HSE06 ΔSCF on r2SCAN+rVV10 geometries gives a surface Hf atom (bonded to 4 O and 2 H; 0.9 Å below the adsorbate-free surface's top heavy atom) beside reacted SiH4 (split into SiH3 (on Hf and O) and H (on Hf)) on HfO2(001) (monoclinic, clean surface) (coverage = 0.95/nm2) (remark: its lab check passed, but had no case like this; the surface is metastable, as it has a lower form; other products may be lower; less sure for a transition metal in a compound) a core-level Hf 4f7/2 binding-energy shift (relative to the substrate's own line) of -0.12 eV.
r2SCAN ΔSCF on r2SCAN+rVV10 geometries gives a Hf atom (in C6H19HfN4; bonded to 3 N, and to 2 O of the surface) of the adsorbed product of the step O-Hf(NEtMe)3* + N2H4 → O-Hf(NEtMe)2(NHNH2)* + HNEtMe (earlier: Hf(NEtMe)4 binds at O-H and loses NEtMe as HNEtMe) on α-cristobalite SiO2(101) surface with 4.9 single silanol groups per nm² (coverage = 0.61/nm2) (remark: not checked against measurements; the product may have lower forms; less sure for a transition metal in a compound) a core-level Hf 4f7/2 binding-energy shift (relative to Hf bonded to 4 N in gaseous Hf(NEtMe)4) of 1.02 eV, an initial-state part of the Hf 4f7/2 shift (relative to Hf bonded to 4 N in gaseous Hf(NEtMe)4) of 1.36 eV and a final-state (screening) part of the Hf 4f7/2 shift (relative to Hf bonded to 4 N in gaseous Hf(NEtMe)4) of -0.34 eV.
HSE06 ΔSCF on r2SCAN+rVV10 geometries predicts that a Hf atom (bonded to 4 Cl and H) of intact adsorbed HfCl4 on Si(100)-(2×1), with one H on each dimer atom (coverage 0.85 per nm²) (remark: not checked against measurements; less sure, as electrons probably drifted into a level that the hole pulls down; less sure for a transition metal in a compound) has a core-level Hf 4f7/2 binding-energy shift (relative to Hf bonded to 4 Cl in gaseous HfCl4) of -1.79 eV.
r2SCAN ΔSCF on r2SCAN+rVV10 geometries gives a Hf atom (in HfI3; bonded to 3 I, and to 3 N of the surface) of reacted HfI4 (split into HfI3 (on N) and I (on Si)) on a-Si3N4 with 4.3 NH2/nm² and 4.3 NH/nm² (coverage = 0.86/nm2) (remark: not checked against measurements; one small patch, and a learned potential made the glass; the surface is metastable, as it has a lower form; other products may be lower; less sure for a transition metal in a compound) a core-level Hf 4f7/2 binding-energy shift (relative to Hf bonded to 4 I in gaseous HfI4) of -2.99 eV, an initial-state part of the Hf 4f7/2 shift (relative to Hf bonded to 4 I in gaseous HfI4) of -2.06 eV and a final-state (screening) part of the Hf 4f7/2 shift (relative to Hf bonded to 4 I in gaseous HfI4) of -0.93 eV.
r2SCAN ΔSCF on r2SCAN+rVV10 geometries predicts that a Hf atom (bonded to 4 Cl, and to O of the surface) of intact adsorbed HfCl4 on clean MgO(100) (coverage = 0.71/nm2) (remark: not checked against measurements; a bond of the surface opens; less sure, as electrons probably drifted into a level that the hole pulls down; less sure for a transition metal in a compound) has a core-level Hf 4f7/2 binding-energy shift (relative to Hf bonded to 4 Cl in gaseous HfCl4) of -2.45 eV and a final-state (screening) part of the Hf 4f7/2 shift (relative to Hf bonded to 4 Cl in gaseous HfCl4) of -0.99 eV.
r2SCAN ΔSCF on r2SCAN+rVV10 geometries predicts that a Hf atom (bonded to 3 N and 5 C) of intact adsorbed HfCp(NMe2)3 on bare CoSi2(111), ending in a Si-Co-Si trilayer (coverage 0.91 per nm²) (remark: not checked against measurements; less sure for a transition metal in a compound) has a core-level Hf 4f7/2 binding-energy shift (relative to Hf bonded to 3 N and 5 C in gaseous HfCp(NMe2)3, after adding the adsorbate-free surface's work function) of 1.41 eV, an initial-state part of the Hf 4f7/2 shift (relative to Hf bonded to 3 N and 5 C in gaseous HfCp(NMe2)3, after adding the adsorbate-free surface's work function) of 4.07 eV and a final-state (screening) part of the Hf 4f7/2 shift (relative to Hf bonded to 3 N and 5 C in gaseous HfCp(NMe2)3, after adding the adsorbate-free surface's work function) of -2.66 eV.
PBEsol ΔSCF on r2SCAN+rVV10 geometries gives a Hf atom (bonded to 4 N) of gaseous tetrakis(diethylamido)hafnium (Hf(NEt2)4) (isolated molecular species) (remark: its lab check passed, but lacked some of these elements; less sure for a transition metal in a compound) a core-level Hf 4f7/2 binding-energy shift (relative to Hf bonded to 4 Cl in gaseous HfCl4) of -4.11 eV.
RPBE ΔSCF on r2SCAN+rVV10 geometries predicts that a Hf atom (bonded to 4 Cl, and to 2 Ir of the surface) of intact adsorbed HfCl4 on bare Ir(111) surface (coverage = 0.98/nm2) (remark: not checked against measurements; less sure for a transition metal in a compound) has a core-level Hf 4f7/2 binding-energy shift (relative to Hf bonded to 4 Cl in gaseous HfCl4, after adding the adsorbate-free surface's work function) of -3.02 eV.